{"formula": "amorphous In-Ga-Zn oxide (In:Ga:Zn = 2:3:1)", "case": "In atom (bonded to 6 O; 3.62 Å from the defect) at interstitial H (charge -1; as H on metal; nearest metals Ga at 1.7 Å, Zn at 1.7 Å, Ga at 2.5 Å, In at 3.5 Å and In at 3.6 Å)", "xc": "r²SCAN", "remark": "not checked against measurements; a learned potential made the glass; usually not the lowest form at this charge; includes a lasting rearrangement of the glass; without the cell's charged background, about 0.2 eV higher per unit of positive charge; with the core hole its sign may differ", "initial-state In 1s core-level shift (CLS) from the mean In binding energy in the defect-free film [eV]": -0.09, "initial-state contribution to the In 1s binding energy shift, referenced to the same atom with no defect present [eV]": -0.32}
{"formula": "a-In-Zn-O (cation ratio In:Zn = 5:1)", "case": "In atom (bonded to 5 O; 3.03 Å from the defect) at interstitial H (charge -1; as a hydroxyl; nearest metals Zn at 2.3 Å, Zn at 2.6 Å, In at 2.7 Å, In at 2.7 Å and In at 3.0 Å)", "xc": "r²SCAN", "remark": "not checked against measurements; a learned potential made the glass; it may ionize in a larger cell; metals trap two of the electrons, and in HSE06 such forms are almost never as stable as charge +1; includes a lasting rearrangement of the glass; without the cell's charged background, about 0.2 eV higher per unit of positive charge; with the core hole its sign may differ", "initial-state In 1s core-level shift (CLS) from the mean In binding energy in the defect-free film [eV]": 0.32, "initial-state contribution to the In 1s binding energy shift, referenced to the same atom with no defect present [eV]": 0.04}
{"formula": "a-In-Zn-O (cation ratio In:Zn = 2:1)", "case": "In atom (bonded to 6 O; to 5 O without the defect; 3.80 Å from the defect) at interstitial H (charge +1; as a hydroxyl; nearest metals Zn at 2.3 Å, Zn at 2.4 Å, In at 2.7 Å, Zn at 2.9 Å and In at 2.9 Å)", "xc": "r²SCAN", "remark": "not checked against measurements; a learned potential made the glass; without the cell's charged background, about 0.2 eV higher per unit of positive charge; with the core hole its sign may differ", "initial-state In 1s core-level shift (CLS) from the mean In binding energy in the defect-free film [eV]": -0.36, "initial-state contribution to the In 1s binding energy shift, referenced to the same atom with no defect present [eV]": 0.00}
{"formula": "a-In-Ga-O (cation ratio In:Ga = 2:1)", "case": "In atom (bonded to 6 O; 3.13 Å from the defect) at an O vacancy (charge 0; the missing O was bonded to 2 In and 1 Ga; nearest metals Ga at 1.6 Å, In at 2.0 Å, In at 2.6 Å, In at 3.1 Å and In at 3.4 Å)", "xc": "r²SCAN", "remark": "not checked against measurements; a learned potential made the glass; with the core hole its sign may differ", "initial-state In 1s core-level shift (CLS) from the mean In binding energy in the defect-free film [eV]": 0.41, "initial-state contribution to the In 1s binding energy shift, referenced to the same atom with no defect present [eV]": -0.04}
{"formula": "a-In–Ga–Zn–O with cation ratio In:Ga:Zn = 3:1:1", "case": "In atom (bonded to 5 O and 1 H; to 6 O without the defect; 2.04 Å from the defect) at an O vacancy holding one H (charge +1; as H on metal; the missing O was bonded to 4 In; nearest metals In at 2.1 Å, In at 2.2 Å, In at 2.6 Å, In at 2.6 Å and In at 3.7 Å)", "xc": "r²SCAN", "remark": "not checked against measurements; a learned potential made the glass; without the cell's charged background, about 0.2 eV higher per unit of positive charge; with the core hole its sign may differ", "initial-state In 1s core-level shift (CLS) from the mean In binding energy in the defect-free film [eV]": 0.48, "initial-state contribution to the In 1s binding energy shift, referenced to the same atom with no defect present [eV]": 0.44}
{"formula": "a-In-Ga-O (cation ratio In:Ga = 1:1)", "case": "In atom (bonded to 5 O; 3.60 Å from the defect) at interstitial H (charge -1; as H on metal; nearest metals In at 1.8 Å, In at 2.1 Å, Ga at 2.7 Å, In at 3.2 Å and Ga at 3.4 Å)", "xc": "r²SCAN", "remark": "not checked against measurements; a learned potential made the glass; usually not the lowest form at this charge; includes a lasting rearrangement of the glass; without the cell's charged background, about 0.2 eV higher per unit of positive charge; with the core hole its sign may differ", "initial-state In 1s core-level shift (CLS) from the mean In binding energy in the defect-free film [eV]": 0.38, "initial-state contribution to the In 1s binding energy shift, referenced to the same atom with no defect present [eV]": 0.39}
{"formula": "a-In–Ga–Zn–O with cation ratio In:Ga:Zn = 10:1:1", "case": "In atom (bonded to 5 O; 2.61 Å from the defect) at interstitial H (charge -1; as a hydroxyl; nearest metals In at 2.6 Å, In at 2.6 Å, In at 2.7 Å, In at 2.8 Å and In at 3.1 Å)", "xc": "r²SCAN", "remark": "not checked against measurements; a learned potential made the glass; it may ionize in a larger cell; metals trap two of the electrons, and in HSE06 such forms are almost never as stable as charge +1; without the cell's charged background, about 0.2 eV higher per unit of positive charge; with the core hole its sign may differ", "initial-state In 1s core-level shift (CLS) from the mean In binding energy in the defect-free film [eV]": 0.12, "initial-state contribution to the In 1s binding energy shift, referenced to the same atom with no defect present [eV]": 0.03}